DFT results

We ran HSE06 on r2SCAN geometries on an In atom (bonded to 5 O; 3.45 Å from the defect) at an O vacancy holding two H (charge +2; as one H on metal and a hydroxyl; the missing O was bonded to 2 In and 1 Ga; nearest metals Ga at 1.8 Å, In at 2.3 Å, In at 2.4 Å, Ga at 3.2 Å and In at 3.4 Å) in underdense amorphous InGaZnO4 of density 5.24 g/cm³ (remark: such values missed their lab check, which had only other elements; a learned potential made the glass) and found that its indium-115 quadrupolar coupling C_Q is 194 MHz.